DFT results

- amorphous InGaZnO4 of low density (5.24 g/cm³), In atom (with a share of the trapped electrons; neighbours O at 2.08, 2.15 and 2.33 Å; nearest metal Zn at 2.64 Å; 1.46 Å from the defect) at an O vacancy holding one H (charge -1; as H on metal; the missing O was bonded to 1 In, 1 Ga and 1 Zn; nearest metals In at 1.5 Å, Ga at 1.7 Å, Zn at 1.9 Å, Zn at 3.4 Å and Zn at 3.4 Å): DFT (r2SCAN) (remark: not checked against measurements; a learned potential made the glass; metals trap two of the electrons, and in HSE06 such forms are almost never as stable as charge +1; without the cell's charged background, about 0.2 eV higher per unit of positive charge; with the core hole its sign may differ) initial-state In 1s binding-energy shift (relative to its element's mean in the defect-free film) 0.19 eV, initial-state In 1s binding-energy shift (relative to the same atom without the defect) 0.23 eV